Simulation summary

[HLE17] HgSnBi₂ [Fm3̄m, No. 225], at 4.5 GPa (remark: doubtful): density of states within about 0.2 eV of the Fermi level = 0.630 states/eV per atom, mean Fermi velocity = 8.330 10⁵ m/s